lutetium scandate (LuScO3) in P6_3cm, No. 185 / r2SCAN / density: 6.86 g/cm³ / energy above competing phases: 40 meV/atom / cohesive energy: 7.16 eV/atom
UMnBa2O6 in I4/m, No. 87 / r2SCAN+U / density: 7.22 g/cm³ / energy above competing phases: -23 meV/atom